Compound  Case  Functional  Remark  Result
4H-carborundum  rhodium-for-silicon substitution, 4H polytype, charge -2, spin 3/2, on the hexagonal site of Si, about C3v symmetry, nucleus: C with 4 Si at 1.86 to 1.91 Å, 4.77 Å from the atom with the most spin, mean of 9 alike  PBEsol on HSE06 geometries  -  isotropic ¹³C hyperfine coupling a 7.00 MHz; axial ¹³C hyperfine coupling b (A∥ = a + 2b) 0.82 MHz; net spin on the atom (in its Voronoi cell) 0.024 electrons
cubic diamond (carbon)  substitutional platinum impurity, charge -2, spin 1, about C3v symmetry, nucleus: C with 4 C at 1.51 to 1.56 Å, 3.86 Å from the atom with the most spin, mean of 3 alike  HSE  the ground state is unsure  isotropic ¹³C hyperfine coupling a 7.49 MHz; axial ¹³C hyperfine coupling b (A∥ = a + 2b) 0.66 MHz; net spin on the atom (in its Voronoi cell) 0.009 electrons; net s spin on the atom (in its PAW sphere) 0.002 electrons; net p spin on the atom (in its PAW sphere) 0.006 electrons